Calculated properties

At the r2SCAN+rVV10 level, BaBeHg<sub>2</sub>S<sub>4</sub> in #23 shows a magnetic moment of 0.00 μB per atom. According to GGA-PBE, HfRe<sub>2</sub>(0001) in #194 has a surface energy of 2.96 J/m². According to DD-r2SCANH with spin-orbit coupling, CaHgO<sub>2</sub> in #166 has an excess of the least direct gap over the band gap by DD-r2SCANH of 0.44 eV. At the r2SCAN+rVV10 level, CsCuO(110) in #63 shows an ionization energy of 1.63 eV. According to r2SCAN+rVV10, Ba<sub>5</sub>O<sub>11</sub>W<sub>2</sub> in #12 has a density of 7.10 g/cm³ and a cohesive energy of 6.28 eV/atom. According to r2SCAN, with faces that a learned potential relaxed and DFT didn't, B<sub>2</sub>GeIr<sub>5</sub>Mg<sub>2</sub> in #127 has a formation energy of a 5 nm particle, from slabs that a learned potential relaxed and DFT didn't of -0.307 eV per atom. According to r²SCAN, AcB<sub>2</sub>C<sub>2</sub>Th in #12 has a density of 8.20 g/cm³, a cohesive energy of 6.61 eV/atom and a states at Fermi level of 0.345 per eV per atom. According to HSE06 (33% exact exchange in cubic BN) defect energies in mass action, c-BN:Be ([Be] = 10^18.78 cm⁻³, growth temperature 1700 °C, anion share 1) has a log10 of the holes per cm³ of 17.48, a log10 of the compensating charge per cm³ of 13.82 and a supersaturation of 0.0869 eV.